DFT results

gas-phase dissociation Al(CH2SiMe3)Cl2 → AlCl2 + CH2SiMe3 by ωB97M-V//ωB97X-D3(BJ) (remark: not checked against measurements) -> BDE(0 K) 3.76 eV